Relaxed structures from a DFT study of these cases:
- bulk polar (Pca21) Hf0.5Zr0.5O2; ordered alloy, stress-free
- bulk fcc Rh; stress-free
- a shorted capacitor of polar (Pca21) Hf0.5Zr0.5O2 (111) between Rh(111) electrodes; 6 cation planes thick, ordered alloy, fcc Rh strained to fit the film, abrupt single-domain model

They can include metastable forms, forms that only their symmetry keeps from distorting, and reference structures, such as a clean host or a free molecule. Many lattices were held, and may come from another functional. Learned potentials proposed many of the starting structures, and made any amorphous part.

A periodic stack of film and electrode (12 Hf, 2 N, 46 O, 35 Rh and 12 Zr atoms), relaxed in r2SCAN+rVV10 with its third lattice vector free:
107
Lattice="-3.4862 6.227 0 -7.2698 0 0 1.1655 -0.9286 28.8569" pbc="T T T"
Hf -8.937 3.255 0.147
O -3.509 2.035 0.495
O -9.013 5.412 0.918
O -6.932 2.969 0.97
O -0.616 0.418 1.713
O -4.596 3.777 1.938
O -3.318 0.033 2.07
O -1.856 3.235 2.256
Hf -3.548 2.073 2.732
O -5.464 1.194 2.795
Zr -7.27 2.125 2.87
Zr -8.662 5.305 2.974
Hf -5.157 5.377 3.062
O -6.937 4.145 3.506
O -1.746 1.246 3.806
O -3.212 5.129 3.881
O -4.086 2.558 4.639
O -8.076 5.867 4.969
O -6.823 2.153 5.074
O -5.344 5.36 5.204
O -8.955 3.325 5.699
Hf -7.007 4.176 5.718
Zr -3.493 4.248 5.817
Zr -1.4 1.197 5.902
Hf -5.152 1.282 6.007
O -6.944 0.035 6.452
O -3.207 1.04 6.838
O -5.213 3.371 6.759
O -7.567 4.664 7.615
O -0.811 1.765 7.909
O -3.033 4.27 8.02
O -5.346 1.253 8.146
O -5.171 5.443 8.645
Hf -7.012 0.072 8.662
Zr -3.495 0.14 8.771
Zr -4.882 3.319 8.856
Hf -8.639 3.4 8.965
O -3.164 2.154 9.41
O -8.706 5.495 9.721
O -6.689 3.156 9.792
O -0.31 0.567 10.56
O -4.299 3.882 10.851
O -3.027 0.155 10.963
O -8.825 3.369 11.099
O -5.166 1.333 11.611
Hf -3.23 2.189 11.608
Zr -6.985 2.257 11.709
Zr -8.357 5.435 11.82
Hf -4.846 5.51 11.917
O -6.634 4.266 12.385
O -1.469 1.396 12.677
O -2.892 5.277 12.712
O -3.823 2.732 13.502
O -4.193 -0.189 13.81
O -6.538 2.277 13.884
O -5.031 5.487 14.055
O -8.624 3.521 14.625
Hf -6.715 4.31 14.597
Zr -1.01 1.316 14.739
Zr -3.257 4.357 14.705
Hf -4.849 1.411 14.826
O -6.573 0.113 15.174
N -5.078 3.483 15.904
N -2.925 1.534 15.972
Rh -6.182 2.292 17.232
Rh -3.463 3.133 17.212
Rh -8.161 4.087 17.24
Rh -6.636 -0.331 17.251
Rh -4.044 0.425 17.263
Rh -5.516 4.925 17.267
Rh -1.446 1.371 17.353
Rh -7.164 1.124 19.431
Rh -3.925 4.659 19.448
Rh -8.615 5.549 19.421
Rh -2.486 0.164 19.497
Rh -4.562 1.969 19.495
Rh -1.948 2.889 19.494
Rh -6.604 3.778 19.489
Rh -0.956 -0.067 21.641
Rh -5.601 0.784 21.636
Rh -2.995 1.725 21.645
Rh -7.64 2.583 21.641
Rh -5.04 3.487 21.621
Rh -7.07 5.253 21.629
Rh -2.436 4.362 21.66
Rh -4.041 0.524 23.738
Rh 0.591 -0.373 23.826
Rh -1.43 1.444 23.816
Rh -6.129 2.281 23.797
Rh -3.486 3.209 23.816
Rh -8.147 4.105 23.832
Rh -5.515 4.967 23.796
Rh -2.5 0.249 25.898
Rh -4.509 2.022 25.89
Rh -6.578 3.775 25.879
Rh -5.051 -0.581 25.983
Rh -7.172 1.092 25.96
Rh -1.969 2.927 26.002
Rh -4.014 4.653 26.009
O -6.62 3.538 27.841
O 0.071 0.698 27.995
O -4.475 0.189 28.085
O -2.118 3.284 28.096
O -4.295 4.426 28.454
Zr -4.03 2.281 28.738
Hf -2.363 5.285 28.695
Zr -2.687 -0.914 28.771

A periodic stack of film and electrode (12 Hf, 2 N, 46 O, 35 Rh and 12 Zr atoms), relaxed in r2SCAN+rVV10 with its third lattice vector free:
107
Lattice="-3.4862 6.227 0 -7.2698 0 0 1.4627 1.7578 28.8665" pbc="T T T"
Zr -5.25 3.166 0.041
Zr -7.388 6.219 0.008
Hf -9.013 3.208 0.065
O -3.444 1.962 0.525
O -9.051 5.269 0.841
O -7.123 2.951 0.905
O -0.677 0.379 1.725
O -4.711 3.645 2.025
O -6.925 6.224 2.167
O -1.955 3.19 2.251
O -5.569 1.141 2.735
Hf -3.602 2.008 2.801
Zr -7.369 2.089 2.888
Zr -8.768 5.247 2.99
Hf -5.25 5.325 3.076
O -7.034 4.09 3.5
O -1.808 1.188 3.818
O -3.314 5.061 3.883
O -4.173 2.473 4.674
O -8.185 5.806 4.962
O -6.907 2.094 5.069
O -5.443 5.296 5.199
O -1.781 3.263 5.688
Hf -7.107 4.116 5.736
Zr -3.593 4.185 5.846
Zr -1.494 1.139 5.935
Hf -5.252 1.215 6.043
O -3.255 6.199 6.456
O -3.305 0.968 6.843
O -5.318 3.306 6.767
O -7.675 4.605 7.616
O -0.891 1.717 7.903
O -3.128 4.202 8.011
O -5.442 1.187 8.167
O -5.269 5.392 8.605
Hf -3.33 6.23 8.686
Zr -7.083 6.296 8.801
Zr -4.982 3.266 8.882
Hf -1.468 3.339 8.986
O -3.247 2.087 9.405
O -8.82 5.419 9.727
O -6.79 3.11 9.802
O -3.919 6.742 10.56
O -4.348 3.88 10.8
O -6.612 6.289 10.958
O -1.645 3.313 11.123
O -5.27 1.271 11.553
Hf -3.327 2.123 11.6
Zr -7.098 2.174 11.733
Zr -8.454 5.367 11.839
Hf -4.935 5.443 11.968
O -6.687 4.193 12.395
O -1.592 1.316 12.683
O -2.988 5.306 12.768
O -4.017 2.786 13.356
O -7.743 6.011 13.759
O -6.681 2.159 13.875
O -5.111 5.474 14.137
O -1.435 3.508 14.432
Hf -6.814 4.248 14.568
Zr -3.318 4.24 14.728
Hf -4.977 1.349 14.781
Zr -1.153 1.267 14.784
O -2.833 6.317 15.332
O -3.051 1.686 15.433
O -5.141 3.367 15.484
Rh -9.464 6.692 17.338
Rh -3.293 1.401 17.439
Rh -0.703 2.315 17.438
Rh -7.407 4.939 17.394
Rh -5.366 3.215 17.481
Rh -2.719 4.082 17.507
Rh -4.776 5.849 17.499
Rh -7.896 6.473 19.538
Rh -6.426 1.987 19.566
Rh -3.811 2.89 19.599
Rh -1.181 3.796 19.642
Rh -5.87 4.677 19.6
Rh -3.227 5.557 19.645
Rh -5.259 7.349 19.616
Rh -4.877 1.712 21.735
Rh -2.266 2.612 21.788
Rh -6.892 3.515 21.761
Rh -4.308 4.397 21.772
Rh -1.683 5.268 21.765
Rh -6.325 6.17 21.785
Rh -3.721 7.073 21.761
Rh -3.329 1.461 23.907
Rh -0.734 2.293 23.918
Rh -5.337 3.236 23.92
Rh -7.406 4.986 23.904
Rh -2.145 6.813 23.907
Rh -2.72 4.097 24.004
Rh -4.735 5.848 23.979
Rh 0.842 2.061 26.046
Rh -3.103 5.637 26.137
Rh -7.856 6.558 26.055
Rh -5.287 7.364 26.111
Rh -3.791 3.018 26.172
Rh -1.189 3.748 26.171
Rh -5.844 4.718 26.273
N -6.413 6.282 27.403
N 0.327 3.382 27.516
O -2.03 5.94 28.187
O -4.205 2.913 28.302
Hf -2.138 7.912 28.726
O -4.129 7.049 28.852
